Calculated properties

When V_{Ge}-Fᵢ in zinc-blende Si₀.₅Ge₀.₅ [F4̄3m, cubic] (an ordered alloy, net spin 2 μB at charge -1 and 1 μB at charge -2) is calculated with HSE (remark: the spin is unsure; such values missed their lab check), the 0 K emission peak width (FWHM) for capture of a VBM hole by the -2 charge state is 0.12 eV.

We ran r²SCAN on HSE06 geometries on Coᵢ in Si (charge +1, spin 1, about Td symmetry) and found that its integrated spin density summed over all Co sites is 1.64 electrons and its integrated spin density summed over all Si sites is 0.36 electrons.

We ran r²SCAN-D4//ωB97X-D3(BJ) on the gas-phase dissociation AlCl2(SMe) → AlCl(SMe) + Cl (remark: not checked against measurements) and found that its bond strength (BDE, 0 K) is 4.92 eV.

When B2 AlY (r2SCAN structure) is calculated with HSE, the average Fermi velocity is 7.48 ×10⁵ m/s.

When C_{Si}-O_{N} in beta-N₄Si₃ (charge -1, C1 symmetry, local vibrational mode: the highest of 2, mainly a stretch of N-C, in a phonon gap) is calculated with RPBE at r²SCAN's lattice (remark: its lab check passed, but had no case like this), the harmonic frequency is 844 cm-1.

We ran r²SCAN on a Zn atom (bonded to 4 O; 3.13 Å from the defect) at interstitial H (charge +1; as a hydroxyl; nearest metals Zn at 2.2 Å, Zn at 2.4 Å, Zn at 2.5 Å, Ga at 2.5 Å and In at 2.7 Å) in amorphous In-Ga-Zn oxide (In:Ga:Zn = 1:1:2) (remark: not checked against measurements; a learned potential made the glass; without the cell's charged background, about 0.2 eV higher per unit of positive charge; with the core hole its sign may differ) and found that its initial-state chemical shift of the Zn 1s binding energy from its mean in the defect-free film is 0.61 eV and its initial-state contribution to the Zn 1s binding energy shift, referenced to the same atom with no defect present is -0.03 eV.

We ran LAK ΔSCF on r²SCAN geometries on an O atom (neighbours Zn at 1.97 Å (which has 5 O), Zn at 2.00 Å (4 O), In at 2.13 Å (5 O), In at 2.16 Å (6 O); 2.56 Å from the defect) at interstitial H (charge -1; as H on metal; nearest metals In at 2.0 Å, In at 2.1 Å, Zn at 2.4 Å, Zn at 2.6 Å and Zn at 2.7 Å) in amorphous indium-zinc oxide (1:3 In:Zn) (remark: not checked against measurements; a learned potential made the glass; usually not the lowest form at this charge; without the cell's charged background, about 0.2 eV higher per unit of positive charge) and found that its O 1s core-level shift (CLS) from the mean O binding energy in the pristine film is -0.03 eV.

When an O atom (bonded to 4 In; 3.98 Å from the defect) at interstitial H (charge -1; as a hydroxyl; nearest metals In at 2.6 Å, In at 2.7 Å, In at 3.0 Å, In at 3.2 Å and In at 3.2 Å) in In₂O₃ (amorphous) is calculated with r²SCAN (remark: such values missed their lab check; a learned potential made the glass; it may ionize in a larger cell; metals trap two of the electrons, and in HSE06 such forms are almost never as stable as charge +1; includes a lasting rearrangement of the glass; the sign means little, as η is near 1), the oxygen-17 quadrupolar coupling C_Q is 1.26 MHz and the asymmetry parameter η of the electric field gradient tensor is 0.92.

We ran B2GP-PLYP-D3(BJ)//ωB97X-D3(BJ) on the gas-phase dissociative ionization e⁻ + GeMe3(OCH2CF3) → GeMe2(OCH2CF3) + CH3⁺ + 2 e⁻ (remark: not checked against measurements) and found that its 0 K thermochemical threshold energy is 13.17 eV.

When gaseous W(CO)5(OH2) (name: aquapentacarbonyltungsten) is calculated with binary-encounter-Bethe (BEB) theory on Hartree-Fock orbitals with an ωB97M-V threshold (remark: not checked against measurements; its ionization threshold is unsure; Hartree-Fock's electronic state may differ from DFT's), the Maxwellian-averaged ionization rate coefficient at an electron temperature of 2 eV is 1.4e-15 m³/s, the Maxwellian-averaged ionization rate coefficient at an electron temperature of 3 eV is 7.1e-15 m³/s, the Maxwellian-averaged ionization rate coefficient at an electron temperature of 5 eV is 3.2e-14 m³/s and the Maxwellian-averaged ionization rate coefficient at an electron temperature of 10 eV is 1.4e-13 m³/s.

We ran r²SCAN+rVV10 on bis(tert-butylimido)bis(dimethylamido)molybdenum adsorbed on a full inhibitor layer of ethanol (bound by EtOH + OH* → C2H5O* + H2O; 5.4 per nm²) on amorphous Al₂O₃ surface bearing 7.2 OH groups per nm² (1.11 nm² cell) (remark: crowded by its periodic images; one patch of a glass that a learned potential made; the slab has a lower form) and found that its shortest H···H distance between the molecule and an inhibitor is 2.17 Å, its z-position of the precursor Mo relative to the top heavy atom of the undisturbed layer is 2.9 Å and its adsorbate net charge from Bader analysis is 0.01 e.

We ran HSE06-D3//r²SCAN+rVV10 on acetic acid adsorbed on fluorinated monoclinic HfO2(-111), with 18.3 F per nm² (coverage 0.76 per nm², intact) (remark: not checked against measurements; the surface is metastable, as it has a lower form; a bond of the surface opens) and found that its E_ad (negative values indicate attraction to the surface) is -1.50 eV.

When HfCl4 adsorbed on a full inhibitor layer of butanoic acid (bound by nPrCOOH → C4H7O2* + ½ H2; 6.3 per nm²) on clean Ru(0001) (1.57 nm² cell) is calculated with transition-state theory on optB88-vdW//r²SCAN+rVV10 (remark: not checked against measurements; with estimated vibrations), the log10 of the molecular desorption rate constant in s⁻¹ at 150 °C is 12.4.

We ran r²SCAN on tungsten on the gallium site with added hydrogen near the interface of a-Al₂O₃ on a-InGaZnO₄ (6.7 Å into the amorphous InGaZnO4 from interface 1) (remark: one site in one model; includes a wider rearrangement of the stack; not checked against measurements) and found that its binding energy E_b referenced to an isolated H atom, positive for a bound state, for the Fermi level at the valence band maximum of amorphous InGaZnO₄ is 4.47 eV, its energy released on binding a free H atom, with the Fermi level at mid-gap of amorphous InGaZnO₄ is 3.72 eV and its E_b(H) at E_F = E_C of a-InGaZnO₄ (vs. free H atom, E_b > 0 means bound) is 2.96 eV.

When atomic hydrogen incorporated interstitially just below the Si-terminated (111) facet of CoSi₂ (2.0 H atoms/nm², most stable site up to 2.58 Å deep) is calculated with rev-vdW-DF2, the max. host atom displacement is 0.24 Å and the lattice distortion energy of the host is 0.22 eV.

When the product-side complex in the gas-phase protolytic ligand exchange MoOF₄ + HI → MoOF₃I + HF (singlet) is calculated with PW6B95-D3(BJ)//ωB97X-D3(BJ) (remark: not checked against measurements), the enthalpy at 298 K with respect to the infinitely separated reactants is -9.3 kJ/mol.

We ran ωB97M-V//ωB97X-D3(BJ) on dissociative electron attachment to gas-phase GeF yielding F⁻ and Ge (remark: not checked against measurements; an atom's spin-orbit lowering may be too small) and found that its 0 K thermochemical threshold energy is 1.94 eV.

When the gas-phase reaction Hf(CH3)2Cp2 + C6H5OH → Hf(OC6H5)(CH3)Cp2 + CH4 (second reactant: a molecular model of a phenolic hydroxyl; surface modeled: an oxidised carbon mask, or a resist) is calculated with ωB97M-V//ωB97X-D3(BJ) (remark: not checked against measurements), the enthalpy barrier at 298 K with respect to the free reactants on the singlet potential energy surface is 21.2 kJ/mol.

When C_{Ga} in AsGa (charge +1, no free-carrier scattering, 1e20 defects/cm³) is calculated with PBEsol (partly with r²SCAN force constants) + T-matrix and Boltzmann transport (remark: the same calculation in r2SCAN missed its lab check on dopants that give free carriers; the defect's scattering is probably a little low), the mode-averaged phonon-defect scattering rate at ν = 0.5 THz is 0.017 ns⁻¹, the mode-averaged phonon-defect scattering rate at ν = 1 THz is 0.40 ns⁻¹, the mode-averaged phonon-defect scattering rate at ν = 1.5 THz is 4.7 ns⁻¹, the mode-averaged phonon-defect scattering rate at ν = 2 THz is 29 ns⁻¹, the mode-averaged phonon-defect scattering rate at ν = 3 THz is 69 ns⁻¹ and the mode-averaged phonon-defect scattering rate at ν = 4 THz is 19 ns⁻¹.

When the gas-phase dissociative ionization e⁻ + TeMe(vinyl) → Te(vinyl) + CH3⁺ + 2 e⁻ is calculated with r²SCAN-D4//ωB97X-D3(BJ) (remark: not checked against measurements), the 0 K thermochemical threshold energy is 12.19 eV.

We ran rev-vdW-DF2 on AP-stacked bilayer HfS₂ along the sliding path from AbC AcB to AbC BaC (sites lettered from the bottom, anions in capitals) (remark: not checked against measurements) and found that its lattice constant (fixed at the monolayer value) is 3.617 Å, its change in electrostatic potential difference across the slab (vacuum above minus vacuum below) is -94.4 mV, its magnitude of ΔP_2D/2 on switching (out-of-plane dipole per unit area) is 0.418 pC/m, its single-layer 2D elastic constant C11 is 83.9 N/m and its single-layer 2D elastic constant C12 is 14.4 N/m.

When the reaction SiH3Cl → SiH3* + Cl* on clean germanium (100) surface with p(2×2) ordering of buckled dimers (1.28 nm² cell, gas at 10 Pa) is calculated with transition-state theory on optB88-vdW//r²SCAN+rVV10 (remark: r2SCAN+rVV10 missed its lab check on sticking probabilities; a by-product's leaving isn't counted; a lower path may exist; the product can fall back, so it assumes a further step that takes 1 s), the log10 of the net turnover frequency in s⁻¹ at 150 °C, neglecting competing reactions is 0.9, the log10 of the net turnover frequency in s⁻¹ at 250 °C, neglecting competing reactions is -0.6, the log10 of the net turnover frequency in s⁻¹ at 350 °C, neglecting competing reactions is -2.2 and the log10 of the net turnover frequency in s⁻¹ at 450 °C, neglecting competing reactions is -3.4.

When the gas-phase reaction EtCpH → EtCp + H (EtCpH: 1-ethylcyclopentadiene) is calculated with r²SCAN+rVV10//PBE0-D3(BJ) (remark: not checked against measurements), the enthalpy of reaction at 298 K is 317.7 kJ/mol.

When the gas-phase reaction TeH(OtBu) → TeH(OH) + Me2C=CH2 is calculated with transition-state theory on CCSD(T)//PBE0-D3(BJ) (remark: not checked against measurements), the log10(k∞/s⁻¹) at 200 °C is -11.4, the log10(k∞/s⁻¹) at 300 °C is -7.0 and the log10(k∞/s⁻¹) at 400 °C is -3.8.

We ran HSE on Co on Si's site in Si2ON2 [Cmc21] (remark: less sure for a partly filled d or f shell; the host's gap may be too narrow; this method missed its lab check) and found that its transition level ε(+1/0) measured from the VBM is 0.13 eV, its transition level ε(+1/0) measured down from the CBM is 6.46 eV, its transition level ε(0/-1) measured from the VBM is 1.31 eV, its transition level ε(0/-1) measured down from the CBM is 5.29 eV, its transition level ε(-1/-2) measured from the VBM is 3.53 eV and its transition level ε(-1/-2) measured down from the CBM is 3.06 eV.

When a Zn atom (bonded to 4 O at 1.87 to 2.14 Å) in amorphous InGaZnO4 (cooled at 3 K/ps) (defect-free, quenched sample 4) is calculated with r²SCAN with semicore states (remark: such values missed their lab check; a learned potential made the glass), the QCC C_Q for Zn-67 is -26.0 MHz.

We ran rev-vdW-DF2 on NiCp2 adsorbed on bare Rh(111) (coverage 1.01 per nm², intact) (remark: the same calculation in r2SCAN+rVV10 missed its lab check; partly dissociated, with a bond stretched by over 18%; the clean slab may have lower forms) and found that its E_ad (negative values indicate attraction to the surface) is -3.56 eV.

When the initial uptake of MoO2Cl2 after the inhibitor 3-hexyne (100 Pa; a layer with a one-molecule gap in each cell wherever it stays) on amorphous MoO₃ (a proxy for native Mo oxide) versus amorphous HfO₂ at OH coverages of 4.1 and 6.7 nm⁻² respectively (precursor at 10 Pa) is calculated with transition-state theory on optB88-vdW//r²SCAN+rVV10 (no better than guessing on published processes) (remark: r2SCAN+rVV10 missed its lab check on sticking probabilities; first steps on ideal surfaces, not a film's selectivity; one patch of a glass that a learned potential made; this approach missed its lab check on selectivity; uptake on oxidised Mo is rough), the base-10 logarithm of the oxidized-Mo-to-HfO₂ uptake rate ratio at 250 °C is -4.7.

We ran PBE0-D3(BJ)//ωB97X-D3(BJ) on the gas-phase dissociative electron attachment e⁻ + Ta(iPr)F4 → Ta(iPr)F3⁻ (rearranged) + F (remark: not checked against measurements) and found that its 0 K thermochemical threshold energy is 4.95 eV.

When Cu_{N} in tetragonal NW₂ [I4₁/amd, tetragonal] is calculated with optB86b-vdW on r²SCAN geometries (remark: not checked against measurements; the host's order may not be its lowest), the solution energy of Cu relative to bulk Cu and N₂ is 4.80 eV.

We ran transition-state theory on ωB97M-V//r²SCAN+rVV10 on the reaction O-H* + MoO2Cl2 → O-MoO2Cl* + HCl at a full inhibitor layer of dichlorodimethylsilane (bound by SiMe2Cl2 + H* → SiC2H6Cl* + HCl; 2.8 per nm²) on amorphous SiO₂ surface bearing 4.1 OH groups per nm² (1.45 nm² cell, gas at 10 Pa) (remark: not checked against measurements; one patch of a glass that a learned potential made; the slab has a lower form; with estimated vibrations) and found that its Arrhenius activation energy for reaction from the adsorbed state (400 °C) is 0.81 eV, its log10 of the surface reaction rate constant relative to the adsorbed state, k in s⁻¹, T = 400 °C is 5.7, its log10(k_−1/s⁻¹) for the reverse step at 400 °C is 10.5 and its base-10 logarithm of the reactive sticking coefficient, 400 °C is -8.3.

When a C atom (in C2H5N; bonded to 3 H and N) of the adsorbed product of the step NMe2* → MeN=CH2* + H* (earlier: NMe2 is adsorbed alone) on clean Mo(110) (coverage 0.89 per nm²) is calculated with PBEsol ΔSCF on r²SCAN+rVV10 geometries (remark: its lab check passed, but had no case like this; the product may have lower forms), the C 1s core-level binding energy (CLBE, Fermi-level reference, aligned to one measured peak) is 285.37 eV.